the cleavage of the Ta–O bond by H2O2 (O–O bond retained) in water for the TaO(OH)2-OTaO(OH)2 cluster model of Ta2O5 (3 further explicit waters, etchant at 1 mol/L, a path on which the metal first binds the new group) was studied in LC-ωPBE-D3(BJ)/SMD//B3LYP-D4 (remark: this method missed its lab check; includes the metal's uptake of water; the metal may hold too few waters; forms with a further bridge, which can be much lower, were left out), where its G(TS4) − G(separated reactants) for Ta–O cleavage with H transfer at 25 °C equals -50.7 kJ mol⁻¹ and its relative Gibbs energy of the post-reaction complex (25 °C, separated reactants as zero) equals -66.0 kJ mol⁻¹.

The etch step (*N)2(*NH)Si(NH2) + HCl(g) + H2O(g) → (*N)2(*NH)SiCl + H2O(g) + NH3(g) (HCl replacing NH2, with H2O as the proton's relay) on β-Si3N4(0001) with 6.0 NH2 and 6.0 NH per nm² (1.50 nm² cell) was studied in r²SCAN+rVV10 (remark: the saddle covers only a later part of the step), where its ZPE(TS) − ZPE(adsorbed state) equals -0.04 eV and its difference in zero-point vibrational energy between the transition state and the separated reactants equals 0.23 eV.

An O atom (bonded to 2 In, 1 Ga and 1 Zn; to 2 In and 1 Ga without the defect; 3.22 Å from the defect) at an O vacancy holding one H (charge +1; as H on metal; the missing O was bonded to 1 In, 1 Ga and 2 Zn; nearest metals Ga at 1.9 Å, Zn at 2.3 Å, In at 2.5 Å, Zn at 2.6 Å and Ga at 3.2 Å) in amorphous indium gallium zinc oxide with an atomic ratio of In:Ga:Zn = 3:2:1 was studied in r2SCAN (remark: such values missed their lab check; a learned potential made the glass; includes a lasting rearrangement of the glass), where its NQCC C_Q for ¹⁷O equals -1.82 MHz and its quadrupolar asymmetry equals 0.76.

Within r²SCAN molecular dynamics, the recoil ejection of AlF from the surface of OH-terminated a-Al2O3, reconstructed, then dosed with HF at 3.6 nm⁻² (kick along the outward normal to the group AlF as a whole with ligands that it shared with its neighbours, which has 5 Al-O and 1 F-Al bonds to the surface and whose Al lies 3.63 Å below the highest atom, 1.11 nm² cell at 0 K, one trajectory after a recoil of 24.94 eV, the departing fragment being the kicked atoms with any ligands that hung on them, less any that have broken away) (remark: a learned potential made the glass) is found to have a height gained by the departing fragment at t = 5.34 fs of 0.54 Å, a height gained by the departing fragment at t = 11.06 fs of 1.06 Å, a height gained by the departing fragment at t = 17.29 fs of 1.58 Å, a height gained by the departing fragment at t = 24.1 fs of 2.08 Å, a height gained by the departing fragment at t = 31.44 fs of 2.55 Å and a height gained by the departing fragment at t = 40.92 fs of 3.07 Å.

Within RPBE on rescaled r²SCAN geometries, a freestanding 0.44 nm thick membrane with (100) surface orientation, made of OsSi (osmium monosilicide) (Pm-3m, no. 221) (3 atomic layers, both faces Si-terminated) (remark: not checked against measurements) is found to have an excess energy with respect to bulk at 0 K with diamond-cubic silicon as the reference for surplus atoms of 0.584 eV per atom and an E_excess/A_nominal at 0 K (surplus atoms vs. diamond Si) of 1.59 J/m².

A Ca_Ga center in ZnInGaO4 (indium gallium zinc oxide) (R3m, no. 160) (ordered model, charge -1, no free-carrier scattering, 1e20 defects/cm³) was studied in HSE06 (partly with r²SCAN force constants) + T-matrix and Boltzmann transport (remark: the same calculation in r2SCAN missed its lab check on dopants that give free carriers; the defect's scattering is probably a little low; the real, disordered material conducts heat much less well), where its mode-averaged phonon-defect scattering rate at ν = 1.5 THz equals 0.72 ns⁻¹.

Within r2SCAN, one Cl atom captured by the Ta monovacancy in TaSi2 (tantalum disilicide) (P6222, no. 180) (Cl next to 5 Si and 1 Ta) is found to have a q_Bader(Cl) of -0.91 e and a Cl Bader volume of 16.3 Å³.

Within rev-vdW-DF2//r²SCAN+rVV10, the etch step Cl2(g) → Cl (on 1 O) + Cl (on 2 Ga), with the surface's O-Ga formed (Cl2 breaking its Cl-Cl bond) on bare β-Ga2O3(010) (1.37 nm² cell) (remark: not checked against measurements; the surface is metastable, as it has a lower form) is found to have a pre-reaction adsorption energy (negative = favorable) of -0.80 eV and a relative energy of the product (separated reactants = 0) of -1.41 eV.

Within r²SCAN molecular dynamics, one impact of a neutral 5 eV Cl atom on freestanding graphene (incident along the normal, aimed at a point 0.1 Å from the highest C atom, on a line that passes 0.10 Å from C at the top and 1.36 Å from C at the top, slab at 0 K, depths below the host's highest atom, negative above it) (remark: one trajectory, not a mean) is found to have a projectile depth after 104.2 fs of -2.69 Å.

Vacancy-mediated beryllium diffusion in RuSi (ruthenium monosilicide) (Pm-3m, no. 221) (on Ru's site, paired with a vacancy of Ru, rich limits set by the pure elements or spontaneous vacancies, ignoring other compounds) was studied in optB86b-vdW on r²SCAN geometries (remark: the same calculation in r2SCAN missed its lab check; an upper bound; diffusion in real samples may be far faster), where its activation energy for diffusion including vacancy formation in the ruthenium-rich limit equals 4.25 eV and its activation energy for diffusion including vacancy formation in the silicon-rich limit equals 3.65 eV.

Within r2SCAN, the S_N–v_Al center in wurtzite aluminum nitride (P63mc, no. 186) (net spin 2 μB at charge 0 and 1 μB at charge -1, in a metastable form at charge -1) (remark: such values missed their lab check) is found to have a ΔE_rel at q = 0, initial geometry q = -1 of 0.58 eV, a Huang–Rhys factor for lattice relaxation after the charge-state change -1 → 0, evaluated in charge state 0 of 8.9, an energy of the effective phonon mode at charge 0, 1D configuration coordinate for the 0/-1 transition of 53 meV, a ΔE_rel at q = -1, initial geometry q = 0 of 0.55 eV, a Huang–Rhys factor for lattice relaxation after the charge-state change 0 → -1, evaluated in charge state -1 of 8.0 and an energy of the effective phonon mode at charge -1, 1D configuration coordinate for the 0/-1 transition of 56 meV.

An O atom (bonded to 2 In and 2 Ga at 1.91 to 2.41 Å) in amorphous In-Ga oxide (In:Ga = 1:5) (defect-free, quenched sample 4) was studied in r²SCAN with semicore states (remark: such values missed their lab check; a learned potential made the glass; the sign means little, as η is near 1), where its NQCC C_Q for ¹⁷O equals -1.87 MHz.

Within ωB97M-V/SMD//B3LYP-D4, the aqueous cleavage of the Si-H bond of Si(GeH3)3-H (a cluster model of SiGe) by water (helped by H3PO4) (3 further explicit waters, etchant at 1 mol/L, direct path with no adduct) (remark: this method missed its lab check) is found to have a reactant-complex free energy at 25 °C, referenced to the free reactants of 30.4 kJ mol⁻¹, a Gibbs free energy of activation for Si–O bond formation, Si–H bond cleavage and 4 H transfers at 25 °C relative to the separated reactants of 147.6 kJ mol⁻¹ and a relative Gibbs energy of the post-reaction complex (25 °C, separated reactants as zero) of -6.2 kJ mol⁻¹.

Within r2SCAN, one B atom captured by the Ti monovacancy in TiSi2 (titanium disilicide) (Cmcm, no. 63) (B next to 3 Si and 3 Ti, host Si displaced off the lattice sites) is found to have a q_Bader(B) of -1.85 e and a B Bader volume of 14.1 Å³.

Within r²SCAN+rVV10, the band of the symmetric N-C stretch of CH3 bonded to N (one mode per cell) at the reacting site before the step SiMe3* → SiMe2* + Me* (earlier: SiMe3(NMe2) dissociates at its bond to NMe2) on bare ruthenium (0001) substrate (1.0 nm² cell) (remark: not checked against measurements) is found to have an IR intensity per cell with the field normal to the surface of 4.6 km/mol.

the transition state of the gas-phase protolysis In(CH3)3 + HN(CH3)2 → In(N(CH3)2)(CH3)2 + CH4 (singlet path) was studied in ωB97X-D3(BJ), where its H···C separation in the nascent bond equals 1.41 Å and its Mayer bond order of the developing hydrogen–carbon bond equals 0.54.

Within r²SCAN-D4//ωB97X-D3(BJ), the gas-phase protolysis RhCl(PF3)2 + (CH3)3CNH2 → Rh((CH3)3CNH)(PF3)2 + HCl (remark: the same calculation in ωB97M-V missed its lab check on transition metals' reaction enthalpies) is found to have an enthalpy change from reactants to products at 298 K of 56.1 kJ mol⁻¹.

Within PBEsol, the band of the Hf-O stretch of OH bonded to Hf and Zr (mixed with the bend of OH bonded to Hf and Zr; Hf-O stretch of O bonded to Hf and two Zr; one mode per cell) at the reacting site after the step O-H* + HfCl4 → O-HfCl3* + HCl on hydroxylated m-ZrO2(-111) with 4.5 bridging OH/nm² (1.3 nm² cell) (remark: not checked against measurements; the product may have lower forms; less sure, as it couples to atoms that were held; rough, from few k-points) is found to have an absolute IR intensity A per cell (E ∥ surface, both directions summed) of 130 km/mol.

Within r2SCAN, an I_i center in NiSi (nickel monosilicide) (Pnma, no. 62) (most stable site, I takes a site of Si and pushes that atom out, I next to 5 Ni and 3 Si, one Si atom moved from its own site to a site of Ni, host Ni displaced off the lattice sites) is found to have a shortest iodine-nickel distance of 2.40 Å, a shortest iodine-silicon distance of 2.80 Å and a distance from I to the nearest ideal Si lattice site (vacant) of 0.09 Å.

Within HSE06-D3(BJ)//r²SCAN+rVV10, the reaction O-SbCl2* + Sb(SiMe3)3 → O-SbCl(Sb(SiMe3)2)* + SiMe3Cl (ligand swap with a co-reactant; following O-H* + SbCl3 → O-SbCl2* + HCl; the grafted Sb is bonded to one O of the surface) on SiO2(101) surface (α-cristobalite) bearing 4.9 OH/nm² as single silanols (1.63 nm² cell) (remark: not checked against measurements) is found to have an Ea (relative to the adsorbed state) of 0.93 eV, an apparent activation energy (TS relative to the separated reactants) of -0.39 eV, a reverse activation energy from the adsorbed products of 1.55 eV and a ΔE‡_overall, largest rise from any state to a subsequent one, desorption step included of 0.93 eV.

Within optB88-vdW//rev-vdW-DF2, the reaction Al(N(CH3)2)Cl2* → Al(N(CH3)2)Cl* + Cl* on Al/Cu-terminated η2-CuAl(001) (axes b < c < a) (remark: the same calculation in rev-vdW-DF2 missed its lab check) is found to have an activation energy from the adsorbed reactant of 0.34 eV and a transition-state energy relative to the gas-phase reactant of -2.40 eV.

the gas-phase dissociative ionization e⁻ + PdCl2(tmeda) → PdCl2 + tmeda⁺ + 2 e⁻ (tmeda: tetramethylethylenediamine) was studied in PBE0-D3(BJ)//ωB97X-D3(BJ) (remark: not checked against measurements), where its thermochemical threshold Eth(0 K) equals 9.84 eV.

substitutional Rh on the Si site 2.3 Å below the Mo/Si-terminated (110) surface of tetragonal MoSi2 was studied in rev-vdW-DF2, where its vertical position of Rh above the clean surface's outermost atoms equals -2.17 Å, its off-site relaxation distance of rhodium equals 0.18 Å, its distance from the rhodium atom to its nearest silicon neighbor equals 2.50 Å, its distance from the rhodium atom to its nearest molybdenum neighbor equals 2.56 Å, its Bader net atomic charge Q(Rh) equals -0.70 e and its max. host atom displacement equals 0.10 Å.

The recoil ejection of HfF(OH) from the surface of amorphous HfO2 with 6.7 OH per nm², then modified (added HF: 1.7 per nm²) (kick along the outward normal to the group HfF(OH) as a whole, which has 4 Hf-O bonds to the surface and whose Hf lies 2.06 Å below the highest atom, 1.19 nm² cell at 0 K) was studied in r2SCAN (remark: a learned potential made the glass), where its average Hf-O bond length to the surface before the kick equals 2.10 Å, its Hf-O interatomic distance within the group, before the kick equals 2.07 Å, its Hf-F interatomic distance within the group, before the kick equals 1.95 Å, its O-H interatomic distance within the group, before the kick equals 0.97 Å, its Q_Bader(group) before recoil equals 1.26 e and its atoms-in-molecules (AIM) charge on the kicked Hf before the impulse equals 2.67 e.

Within PBEsol ΔSCF on r²SCAN+rVV10 geometries, a Cl atom (in Cl4Hf; bonded to Hf, and to Zn of the surface) of reacted HfCl4 (turned into Cl4H2HfS (with H2S from the slab, on S and Zn)) on zinc-blende ZnS(110) with 1 H2S per top Zn (⅓ dissociated into SH and H) (coverage 0.82 per nm²) (remark: its lab check passed, but had no case like this; the surface is metastable, as it has a lower form; other products may be lower) is found to have a Cl 2p3/2 BE (vs. E_vac of the adsorbate-free surface, one-point calibration to experiment) of 203.58 eV.

Within BEEF-vdW on rev-vdW-DF2 geometries, an ordered monolayer of the phosphonic acid C11H26NO3P (R-PO(OH)2 → RPO3H* + H*, R = 11-aminoundecyl, H* on a surface anion) on uncoated GaN(10-10) substrate (remark: not checked against measurements; a small difference, which magnifies errors; at one density or more, protons moved, so the layer isn't quite the equation's product) is found to have a reaction energy per additional molecule as coverage goes from 2.43 to 3.04 nm⁻² (negative if favourable) of -5.5 eV and a reaction energy per additional molecule as coverage goes from 3.04 to 4.06 nm⁻² (negative if favourable) of -2.3 eV.

Within HSE06 on r²SCAN geometries, a Zn atom (bonded to 4 O; 3.12 Å from the defect) at an O vacancy holding two H (charge +2; as one H on metal and a hydroxyl; the missing O was bonded to 2 Ga and 1 Zn; nearest metals Ga at 1.7 Å, Zn at 2.1 Å, Ga at 2.9 Å, Ga at 3.1 Å and Zn at 3.3 Å) in amorphous indium gallium zinc oxide with an atomic ratio of In:Ga:Zn = 1:2:1 (remark: such values missed their lab check; a learned potential made the glass; includes a lasting rearrangement of the glass) is found to have a ⁶⁷Zn C_Q of 44.0 MHz.

Within r²SCAN+rVV10 on rev-vdW-DF2 geometries, an ordered monolayer of the phosphonic acid C18H39O3P (R-PO(OH)2 → RPO3H* + ½ H2, R = octadecyl) on adsorbate-free Co(0001) surface (3.81 molecules per nm², 1 per cell) (remark: not checked against measurements; uncertain by about 0.2 μB) is found to have a Δμ_spin of the ferromagnetic slab (coated − uncoated) of 0.4 μB per molecule.

Within r2SCAN, an O atom (bonded to 1 In and 3 Zn; 3.78 Å from the defect) at an O vacancy holding one H (charge -1; as H on metal; the missing O was bonded to 1 In and 3 Zn; nearest metals Zn at 1.7 Å, In at 1.8 Å, Zn at 2.2 Å, Zn at 2.5 Å and Zn at 3.5 Å) in amorphous indium gallium zinc oxide with an atomic ratio of In:Ga:Zn = 1:1:2 (remark: not checked against measurements; a learned potential made the glass; it may ionize in a larger cell; metals trap two of the electrons, and in HSE06 such forms are almost never as stable as charge +1; without the cell's charged background, about 0.2 eV higher per unit of positive charge; with the core hole its sign may differ) is found to have an initial-state O 1s core-level binding energy shift relative to the O average in the defect-free film of 0.10 eV and an O 1s BE shift (initial state only, same atom, defective minus pristine) of 0.08 eV.

Within r²SCAN+rVV10, the reaction In-O + H2S → In-SH + H-O of one molecule with one In-O bond in a-In2O3 (at one 2.1 Å bond picked as typical, with the attacked In bonded to 5 O, and the leaving O to 4 In at angles of 99°, 106° and 126° to the bond, before the molecule comes) (remark: a learned potential made the glass) is found to have a net atomic charge on the attacked In (Bader) of 1.86 e and a Bader charge of the leaving oxygen of -1.26 e.

An ordered monolayer of the carboxylic acid C12H22O2 (R-COOH → RCOO* + ½ H2, R = undec-10-enyl) on adsorbate-free Cu(100) surface (4.51 molecules per nm², 2 per cell) was studied in r²SCAN+rVV10 on rev-vdW-DF2 geometries (remark: this kind of calculation missed its lab check; such changes were mostly too negative), where its ΔWF upon coating equals -0.43 eV.

SiHCl3 adsorbed on fluorinated bixbyite Y2O3(111) with 3.1 bridging F per nm² (coverage 0.52 per nm², intact) was studied in RPBE-D3//r²SCAN+rVV10 (remark: not checked against measurements; at best metastable, as a reacted form is lower in r2SCAN+rVV10), where its E_ads (negative for stable adsorption) equals -1.25 eV.